DFT results

Compound & Symmetry & Case & Theory & Remark & Result \\
\hline
AgMg$_2$InSe$_4$ & I-42m & substitutional Fe impurity at the Mg site ($\mathrm{Fe_{Mg}}$) & r2SCAN+rVV10 with HSE06 band edges & - & emission width at 300 K (electron capture at charge +1) 0.25 eV \\
Mn$_2$Al$_3$ & P4$_1$32 & (100) surface plane, terminated by half a layer of Al over Al & r2SCAN & - & work function 4.31 eV \\
RuNbO4 & I41md & (101) surface, ending in half a plane of Ru over O & r2SCAN & - & mean surface energy 1.67 J/m²; mean tensile surface stress averaged over directions 0.3 N/m \\
4H-SiC & - & pair made of a substitutional Sc impurity at the Si site and a substitutional Cl impurity at the C site ($\mathrm{Sc_{Si}}$–$\mathrm{Cl_{C}}$) & HSE06 & - & transition level above valence band (-1/-2) 3.04 eV; transition level below conduction band (-1/-2) 0.10 eV \\
orthorhombic MnCoSi & - & P as a dilute alloying solute & r2SCAN & it replaces Si & heat of solution at saturation 0.15 eV; change of volume -1.5 Å³ per solute atom \\
monoclinic HfO2 & P21/c & Ba on Hf's site next to Ta on Hf's site & HSE06 & the host may rearrange around Ba_Hf–Ta_Hf(+1) & net spin moment (charge +1) 0 μB \\
Sr$_2$Pd$_2$In & C2/c & (001) surface plane, terminated by In over Sr and, on the other side, terminated by Sr over 2 Pd & r2SCAN & - & mean surface energy 0.90 J/m²; mean tensile surface stress averaged over directions 1.0 N/m \\
CeY3S6 & P21/m & (001) surface, ending in S over YS, from the bulk band edges & r2SCAN & - & ionization potential 4.30 eV \\
InGaZnO$_4$ & P2/m & pair made of a vacant In site and a substitutional Mg impurity at the Zn site ($\mathrm{Va_{In}}$–$\mathrm{Mg_{Zn}}$), ordered alloy phase & HSE06 & Mg_Zn–v_In(-3) can rearrange into a lower defect; Mg_Zn–v_In can rearrange into a lower defect & binding energy (positive if they attract) (Fermi level at the conduction band's bottom) -0.04 eV \\
Pr$_2$(HPO$_3$)$_3$·H$_2$O & P2$_1$/c & vacant H site ($\mathrm{Va_{H}}$), defect on 4e at 0.14, 0.75, 0.33, at the chemical potentials of the phases the host would decompose to & r2SCAN with HSE06 band edges & - & formation energy with Fermi level at valence band top (charge +1) -0.94 eV; formation energy with Fermi level at valence band top (charge 0) 1.75 eV; formation energy with Fermi level at valence band top (charge -1) 5.69 eV \\
NbPd$_2$ & Immm & (110) surface plane, terminated by NbPd$_2$ over NbPd$_2$ & r2SCAN & - & tensile surface stress averaged over directions 2.1 N/m \\
La$_3$CuSiS$_7$ & P6$_3$ & substitutional F impurity at the S site ($\mathrm{F_{S}}$), 6c site at fractional coordinates (0.12, 0.59, 0.28), growth optimized for forming this defect & r2SCAN with HSE06 band edges & - & formation energy with Fermi level in mid gap 0.76 eV \\